Calculated properties

Cl_O in a-InGaZnO4 (cooling rate 3 K/ps), O site originally coordinated by Ga (1.84 Å) and two In (2.06 and 2.12 Å) | DD-PBE0 (remark: a learned potential made the glass; not checked against measurements; one site in one model) | reaction energy of filling the O vacancy (negative if favourable) (from ½Cl2, charge 0 when empty and +1 when filled, Fermi level at the conduction band minimum): -0.93 eV | reaction energy of filling the O vacancy (negative if favourable) (from ½Cl2, charge +2 when empty and +1 when filled, Fermi level at the conduction band minimum): -1.87 eV
reaction Zn(C2H5)2(g) + SiHCl3(g) → Zn(SiCl3)(C2H5)(g) + C2H6(g) | ωB97X-D3(BJ) | Zn-C distance (reacting bond in the first reactant): 1.96 Å | Zn-C Mayer bond order (reacting bond in the first reactant): 0.97 | Hirshfeld charge on the Zn in the first reactant: 0.48 e | H-Si distance (reacting bond in the second reactant): 1.47 Å | H-Si Mayer bond order (reacting bond in the second reactant): 0.94
CH2NCH2* → CH2NCH* + H* on the Si-terminated tetragonal MoSi2(112) surface | RPBE//rev-vdW-DF2 | activation barrier from the adsorbed reactant: 1.28 eV
elemental ruthenium (No. 194), complex formed by two interstitial carbon atoms, 96-atom host supercell | r2SCAN meta-GGA (remark: not checked against measurements; may not be converged with the cell's size; may not be converged with the k-mesh; only an order of magnitude, with no vibrational entropy) | log10 of the equilibrium pairing constant (the pairs' concentration over the product of the lone atoms', all per host atom, in dilute solution at 100 °C): 0.4 | log10 of the equilibrium pairing constant (the pairs' concentration over the product of the lone atoms', all per host atom, in dilute solution at 400 °C): 0.2
gallium mononitride (No. 186), periodically ordered alloy containing 1 In_Ga per 6 Ga lattice sites, wurtzite, charge-neutral Ga5InN6 supercell, space group P31m, (10-10)[-12-10] shear, other stress components relaxed | RPBE (remark: not checked against measurements; earlier instabilities weren't tested) | ideal shear strength (first peak of the true stress): 16.1 GPa | engineering shear strain at the peak stress: 28 % | change in the ideal shear strength from the pure host's: -13.5 %
ruthenium monosilicide (No. 221), O_i center, at 1 bar O2, assuming no compound formation | PBEsol on rescaled r²SCAN geometries (remark: not checked against measurements) | log10 of the solubility in O atoms per host atom (100 °C): -26.3 | log10 of the solubility in O atoms per host atom (400 °C): -16.3 | log10 of the solubility in O atoms per host atom (800 °C): -11.7
Ir (Fm-3m), Br migration by the interstitial mechanism, at the highest saddle for diffusion in three dimensions, Br next to 6 Ir, host Ir displaced off the lattice sites | r2SCAN meta-GGA | shortest Br-Ir distance: 2.17 Å | distance of Br from the nearest ideal Ir site (a vacated one): 1.11 Å | length of Br's hop: 1.67 Å
c-boron nitride, P_i center, BTE-RTA, T = 300 K, q = +3, n_def = 1e20 cm⁻³, carrier-phonon scattering not included | HSE06 (partly with r²SCAN force constants) + T-matrix and Boltzmann transport (remark: the same calculation in r2SCAN missed its lab check on dopants that give free carriers; the defect's scattering is probably a little low; from a small supercell, whose images affect the defect strongly) | phonon frequency (below which 50% of the heat is carried): 4.9 THz | phonon mean free path (below which 50% of the heat is carried): 890 nm
CH3CHO* → CH3CO* + H* on Mo(110) | RPBE//rev-vdW-DF2 (remark: not checked against measurements) | reaction energy (each species adsorbed separately): -0.52 eV
Ga dangling bond back-bonded to three N atoms near the interface of SiO2 on the polar faces of GaN, 0.7 Å into the GaN from interface 1, the Ga face, (0001), of GaN against SiO2, total charge +1, reaction: Ga-H + H on an anion → bare Ga + H2 | HISS (remark: one path at one site in one model; an end point may not be fully relaxed; the end is hardly a minimum; not checked against measurements) | reverse barrier: 0.00 eV | reaction energy (final less initial state): 0.64 eV
amorphous In-Ga-Zn oxide (In:Ga:Zn = 1:1:4), Zn atom (bonded to 4 O; 3.16 Å from the defect) at an O vacancy holding one H (charge +1; as H on metal; the missing O was bonded to 1 Ga and 3 Zn; nearest metals Ga at 1.7 Å, Zn at 1.9 Å, Zn at 2.5 Å, Zn at 2.6 Å and Zn at 3.2 Å) | HSE06 on r²SCAN geometries (remark: such values missed their lab check; a learned potential made the glass; includes a lasting rearrangement of the glass) | quadrupole coupling C_Q of ⁶⁷Zn: 48.1 MHz
amorphous Al2O3 with 7.2 OH/nm², reaction SiMe(NMe2)3 → SiMe(NMe2)2* + NMe2* (SiMe(NMe2)3 = tris(dimethylamino)(methyl)silane), 10 Pa gas pressure, 1.11 nm² cell | transition-state theory on optB88-vdW//r²SCAN+rVV10 (remark: r2SCAN+rVV10 missed its lab check on sticking probabilities; a lower path may exist; one patch of a glass that a learned potential made; other bonds change too; the slab has a lower form; with estimated vibrations) | log10 of the net rate per site in s⁻¹, ignoring competing reactions (150 °C): -12.4 | log10 of the net rate per site in s⁻¹, ignoring competing reactions (250 °C): -11.1 | log10 of the net rate per site in s⁻¹, ignoring competing reactions (350 °C): -10.3 | log10 of the net rate per site in s⁻¹, ignoring competing reactions (450 °C): -9.7
tungsten monocarbide (No. 187), H interstitial migration, w/o tunneling, ∥ [001] (fastest axis), P_H2 = 1 bar, hypothetical dilute solid solution with no compound formed | r²SCAN + harmonic transition-state theory (remark: not checked against measurements) | log10 of the permeability in atoms/(m s) (100 °C): 1.9 | log10 of the permeability in atoms/(m s) (400 °C): 9.9 | log10 of the permeability in atoms/(m s) (800 °C): 13.7
cubic diindium trioxide, V_In–H_i, charge -1, spin 1/2, on the In site with 6 O at a mean 2.19 Å, about C1 symmetry, nucleus: In with 6 O at 2.13 to 2.26 Å, 4.77 Å from the atom with the most spin | HSE06 hybrid DFT (remark: this charge is never the stable one; the isotropic part lacks core polarization) | principal ¹¹⁵In hyperfine value (smallest in size): -22.9 MHz | principal ¹¹⁵In hyperfine value (middle in size): -27.1 MHz | principal ¹¹⁵In hyperfine value (largest in size): -27.3 MHz
rhodium (111) surface with adsorbed SiF, slab cell with a surface area of 1.01 nm² | RPBE//rev-vdW-DF2 | mean formation energy per adsorbate (1.0 per nm², against HF(g), SiH4(g) and H2(g)): -2.58 eV | mean formation energy per adsorbate (4.0 per nm², against HF(g), SiH4(g) and H2(g)): -2.57 eV | mean formation energy per adsorbate (6.0 per nm², against HF(g), SiH4(g) and H2(g)): -2.54 eV | mean formation energy per adsorbate (7.9 per nm², against HF(g), SiH4(g) and H2(g)): -2.49 eV | mean formation energy per adsorbate (9.9 per nm², against HF(g), SiH4(g) and H2(g)): -2.29 eV | mean formation energy per adsorbate (12.9 per nm², against HF(g), SiH4(g) and H2(g)): -1.81 eV
monoclinic hafnium(IV) oxide (No. 14), C_O–F_i, charge 0, spin 1/2, on the O site with 3 Hf at a mean 2.08 Å, about C1 symmetry, nucleus: C with 1 O at 1.44 Å and 3 Hf at 2.21 to 2.53 Å, part of the defect and with the most spin | r²SCAN on HSE06 geometries (remark: a lower, rearranged state exists) | net spin on the atom (in its Voronoi cell): 0.678 electrons
second transition state in the aqueous cleavage of the Si-N bond of Si(NH2)3-N(SiH3)2 (a cluster model of silicon nitride) by water (helped by H2PO4⁻), 3 further explicit waters, etchant at 1 mol/L, associative path; at this point: H transfer | ωB97M-V/SMD//B3LYP-D4 | Si-N Wiberg bond order (bond to the leaving group): 0.65 | intrinsic atomic orbital charge on the central Si: 1.70 e | intrinsic atomic orbital charge on the leaving N: -1.33 e
gaseous CF3CH=CHF⁻, doublet, anion of: (E)-1,3,3,3-tetrafluoropropene | ωB97X-D3(BJ) (remark: the ion is at best metastable) | highest Hirshfeld spin population on one F atom: 0.08 | lowest Hirshfeld spin population on one CH group: 0.24 | highest Hirshfeld spin population on one CH group: 0.56 | Hirshfeld spin population on the C atom that bears no H: 0.07
clean β-Si3N4(0001) surface, band of the N-C stretch of CH2 bonded to C and N (mixed with the N-C stretch of CH3 bonded to N; skeletal bend at Si bonded to four N; the highest in wavenumber of 3 such; one mode per cell) at the reacting site after the step Hf(NEtMe)4 → Hf(NEtMe)3* + NEtMe*, 1.5 nm² per periodic cell | rev-vdW-DF2 (remark: such values missed their lab check in r2SCAN+rVV10; the product may have lower forms) | harmonic wavenumber: 1169 cm-1
cyclo[C(CH2CH3)CH2CH2CHCH] adsorbed on Al/Ni-terminated NiAl(110) | optB88-vdW//rev-vdW-DF2 (remark: the same calculation in rev-vdW-DF2 missed its lab check) | formation energy (against CH4(g) and H2(g)): 5.90 eV
gaseous SnH3(NCO), name: trihydrido(isocyanato)tin | binary-encounter-Bethe (BEB) theory on Hartree-Fock orbitals with an ωB97M-V threshold (remark: not checked against measurements) | electron-impact ionization rate coefficient (Maxwellian electrons, kT = 2 eV): 1.4e-16 m³/s | electron-impact ionization rate coefficient (Maxwellian electrons, kT = 3 eV): 1.3e-15 m³/s | electron-impact ionization rate coefficient (Maxwellian electrons, kT = 5 eV): 9.8e-15 m³/s | electron-impact ionization rate coefficient (Maxwellian electrons, kT = 10 eV): 5.6e-14 m³/s
CHClI + H⁺ + 2e⁻ channel in the electron ionization of gas-phase CH2ClI | r²SCAN-D4//ωB97X-D3(BJ) | thermochemical threshold energy at 0 K: 17.44 eV
elemental silicon, N_Si–Sn_Si, charge 0, spin 1/2, about C3v symmetry, nucleus: Si with 4 Si at 2.34 to 2.36 Å, 3.94 Å from the atom with the most spin, mean of 3 alike | r²SCAN on HSE06 geometries (remark: the isotropic part lacks core polarization) | isotropic ²⁹Si hyperfine coupling a: -19.9 MHz | axial ²⁹Si hyperfine coupling b (A∥ = a + 2b): -2.28 MHz
an isolated pair of neutral Cr and Mo atoms, lowest electronic state found, relative to the separate atoms | scalar-relativistic CCSD(T) (remark: not checked against measurements) | interaction energy (0.8 Å apart): 290.1 eV | interaction energy (0.9 Å apart): 163.7 eV | interaction energy (1 Å apart): 93.78 eV | interaction energy (1.1 Å apart): 53.26 eV | interaction energy (1.8 Å apart): -1.503 eV | interaction energy (2 Å apart): -1.514 eV
gaseous Pt(CO)4, name: tetracarbonylplatinum | PBE0-D3(BJ)//ωB97X-D3(BJ) | adiabatic ionization energy: 8.35 eV
gas-phase reaction Co(Me-amd)2 → CoH(Me-amd) + CH3NC(CH3)NCH2, Me-amd: N,N'-dimethylacetamidinate | rev-vdW-DF2//ωB97M-V (remark: the same calculation in ωB97M-V missed its lab check on main-group barriers; the saddle lies below the separated products; a ground state's spin is unsure; a bond opens before this saddle, over an unknown barrier) | activation enthalpy at 298 K (one step): 134.4 kJ/mol
reaction AlCpI* → Al(Cp)* + I* on Al/Sc-terminated Al3Sc(111) | r²SCAN+rVV10//rev-vdW-DF2 (remark: this method puts whole depositions too far uphill) | reaction energy (each species adsorbed separately): -0.29 eV
reaction SiH2N(C(CH3)(NCH3))(CH3)* → SiHN(C(CH3)(NCH3))(CH3)* + H* on Sc/Si-terminated ScSi(010) (axes c < a < b) | harmonic transition-state theory on rev-vdW-DF2 (remark: this method missed its lab check on barriers; the program warned about an electronic state; no saddle, as the path falls straight to the products) | log10 of the forward rate constant in s⁻¹ (200 °C): 8.1 | log10 of the forward rate constant in s⁻¹ (300 °C): 8.8 | log10 of the forward rate constant in s⁻¹ (400 °C): 9.4 | log10 of the backward rate constant in s⁻¹ (300 °C, per site at unit coverages): 6.5
4H-carborundum, N_C–P_Si, minimum-energy configuration at every charge state | HSE06 hybrid DFT (remark: the pair may not be bound; not checked against measurements) | lowest principal value of the elastic dipole (positive if it expands the crystal) (charge +2, Fermi level at the valence band top): -13.1 eV | middle principal value of the elastic dipole (positive if it expands the crystal) (charge +2, Fermi level at the valence band top): -4.0 eV | highest principal value of the elastic dipole (positive if it expands the crystal) (charge +2, Fermi level at the valence band top): -3.7 eV
amorphous In-Ga-Zn oxide (In:Ga:Zn = 10:1:1), In atom (neighbours O at 2.09, 2.12, 2.15, 2.23 and 2.34 Å; H at 1.86 Å; nearest metal In at 3.19 Å; 1.86 Å from the defect) at interstitial H (charge -1; as H on metal; nearest metals In at 1.9 Å, In at 2.2 Å, In at 2.5 Å, In at 3.4 Å and In at 3.6 Å) | LAK ΔSCF on r²SCAN geometries (remark: not checked against measurements; a learned potential made the glass; usually not the lowest form at this charge; includes a lasting rearrangement of the glass; without the cell's charged background, about 0.2 eV higher per unit of positive charge) | core-level In 3d binding-energy shift (relative to its element's mean in the defect-free film): -0.62 eV
intermediate in the aqueous oxidation of the Ge-Si bond of Ge(SiH3)(OH)2-SiH3 (a cluster model of SiGe) by H2SO5, 3 further explicit waters, etchant at 1 mol/L, its parts already together, multistep oxidation; at this point: adduct | B3LYP-D4/C-PCM | Ge-Si distance (bond to the leaving group): 2.399 Å
N adsorbed on clean Cu(100), coverage 3.9 nm⁻², reaction 1/2 N2(g) → N(surface), 1.01 nm² slab cell | r²SCAN+rVV10 (remark: this method missed its lab check) | mean reaction energy (from zero up to this coverage): 0.06 eV | mean reaction energy (from 1.0 per nm² up to this coverage): 0.02 eV